At the DFT (PBEsol) level, tetragonal TiHfSr2O6 in P4/mmm, #123 shows a density of 6.437 g/cm³, a mean distance to the nearest neighbour of 2.130 Å, a lattice constant a of 4.015 Å, a lattice constant c of 7.962 Å and a mean distance from the Hf site to its 6 nearest neighbours of 2.028 Å. At the DFT (PBE) level, monoclinic Ga3PAsSb in Cm, #8 shows a density of 4.880 g/cm³, a mean distance to the nearest neighbour of 2.461 Å, a lattice constant a of 21.39 Å, a lattice constant b of 4.124 Å, a lattice constant c of 7.145 Å and a β of the conventional cell of 109.4 °. At the DFT (PBEsol) level, CaGa2ZrO6 in R32 shows a density of 5.692 g/cm³, a mean distance to the nearest neighbour of 1.992 Å, a lattice constant a of 5.379 Å, a lattice constant c of 12.81 Å and a mean distance from the Ca site to its 3 nearest neighbours of 2.223 Å. According to DFT (PBE), tetragonal OsCaO2S in P4/mmm, #123 has a density of 6.223 g/cm³, a mean distance to the nearest neighbour of 2.229 Å, a lattice constant a of 3.847 Å, a lattice constant c of 5.309 Å and a mean distance from the Os site to its 4 nearest neighbours of 1.923 Å.